Calculated properties

| Formula | System | Functional | Remark | Result |
|---|---|---|---|---|
| gaseous CH3CHF2 | name: 1,1-difluoroethane | ωB97M-V//ωB97X-D3(BJ) | - | change in the cation's energy on relaxing from the neutral's geometry -0.84 eV |
| gaseous As(SH) | name: (sulfanyl)arsenic | ωB97M-V//ωB97X-D3(BJ) | - | change in the cation's energy on relaxing from the neutral's geometry -0.12 eV; change in the anion's energy on relaxing from the neutral's geometry -0.06 eV |
| gaseous TaFCl4 | name: tetrachlorofluorotantalum | ωB97M-V//ωB97X-D3(BJ) | - | change in the cation's energy on relaxing from the neutral's geometry -1.06 eV; change in the anion's energy on relaxing from the neutral's geometry -0.72 eV |
| gaseous RuCpEt(CO) | name: carbonyl(cyclopentadienyl)(ethyl)ruthenium | ωB97M-V//ωB97X-D3(BJ) | - | change in the cation's energy on relaxing from the neutral's geometry -0.55 eV |
| gaseous ZnEt(vinyl) | name: ethyl(vinyl)zinc | ωB97M-V//ωB97X-D3(BJ) | - | change in the cation's energy on relaxing from the neutral's geometry -0.50 eV |
| gaseous FeOCl2 | name: dichlorooxoiron | ωB97M-V//ωB97X-D3(BJ) | spin-contaminated | change in the cation's energy on relaxing from the neutral's geometry (the cation is rearranged) -1.06 eV |
| gaseous W(NtBu) | name: (tert-butylimido)tungsten | ωB97M-V//ωB97X-D3(BJ) | - | change in the cation's energy on relaxing from the neutral's geometry -0.02 eV; change in the anion's energy on relaxing from the neutral's geometry -0.22 eV |
| gaseous Hf(SH)4 | name: tetrakis(sulfanyl)hafnium | ωB97M-V//ωB97X-D3(BJ) | - | change in the cation's energy on relaxing from the neutral's geometry -0.76 eV; change in the anion's energy on relaxing from the neutral's geometry -0.54 eV |
| gaseous Si(OtBu) | name: (tert-butoxo)silicon | ωB97M-V//ωB97X-D3(BJ) | - | change in the cation's energy on relaxing from the neutral's geometry -0.49 eV; change in the anion's energy on relaxing from the neutral's geometry -0.14 eV |
| gaseous GeCl2(PMe3) | name: dichloro(trimethylphosphine)germanium | ωB97M-V//ωB97X-D3(BJ) | - | change in the cation's energy on relaxing from the neutral's geometry -0.59 eV |
| gaseous CHF2Cl | name: chlorodifluoromethane | ωB97M-V//ωB97X-D3(BJ) | - | change in the cation's energy on relaxing from the neutral's geometry -0.56 eV |
| gaseous AuCl(C2H4) | name: chloro(ethylene)gold | ωB97M-V//ωB97X-D3(BJ) | - | change in the cation's energy on relaxing from the neutral's geometry -0.03 eV; change in the anion's energy on relaxing from the neutral's geometry -0.61 eV |
| gaseous IrCl(PF3) | name: chloro(trifluorophosphine)iridium | ωB97M-V//ωB97X-D3(BJ) | not a one-electron transition, so may not be a spectrum's first strong band | change in the cation's energy on relaxing from the neutral's geometry -1.20 eV |
| gaseous XeF | name: xenon monofluoride | ωB97M-V//ωB97X-D3(BJ) | spin-contaminated | change in the cation's energy on relaxing from the neutral's geometry -1.52 eV |
| gaseous Ta(NH2)5 | name: pentaamidotantalum | ωB97M-V//ωB97X-D3(BJ) | - | change in the cation's energy on relaxing from the neutral's geometry -0.84 eV |
| gaseous Ga(SH) | name: (sulfanyl)gallium | ωB97M-V//ωB97X-D3(BJ) | - | change in the cation's energy on relaxing from the neutral's geometry 0.00 eV; change in the anion's energy on relaxing from the neutral's geometry -0.09 eV |